First-principles data

With mBEEF, we obtain for Ba2HgSOBr2 (Cm) (remark: doubtful: the cell and its end members may not have kept one structure) an enthalpy of mixing ΔH_mix from the C2/m end members Ba2HgO2Br2 and Ba2HgS2Br2 of 42.19 meV per atom.

Calculations on TiWSi (P4/nmm) with HISS yield an atomic volume of 15.3 Å³ per atom.

With PBEsol, we obtain for FePb2 (P42/mnm) (remark: not the ground state) a B0 of 34 GPa.

With sX-LDA, we obtain for BiSbSe2Te (P2_1/m) (remark: doubtful) an electron effective mass of 0.14 m_e.

With DD-r2SCANH, we obtain for t-LaVO4 a calculated direct gap Eg,dir of 5.710 eV.

With PET-MAD-S 1.6 (machine-learned potential), we obtain for Ru2Ge3 (P-4c2) a minimum optical phonon frequency ω_min at the Γ point (imaginary modes negative) of 21.54 1/cm.

With r2SCAN, we obtain for Al3PAsSb (Cm) (at 1.5 GPa) a longest As–neighbour distance in the first coordination sphere of 2.459 Å and a relative volume variation of -1.968 %.

With HISS, we obtain for LaAgZn2Al (Imm2) a calculated E_gap of 0.00 eV.